Calculated properties

WPd2Ag (P4/mmm), at 16 GPa by HSE06 hybrid DFT -> V/N 14.7 Å³/atom
NbCrMo2C2N2 (P-3m1, No. 164) by MACE-MPA-0 (machine-learned potential) (remark: without LO-TO splitting) -> top zone-centre optical mode 683 1/cm
SnSiN2 (Ima2, No. 46), at 5 GPa by GW (G0W0@r2SCAN) -> computed energy band gap 0.92 eV
Cd2Hg3S5 (R3m, No. 160) by BEEF-vdW -> E_form -0.31 eV atom⁻¹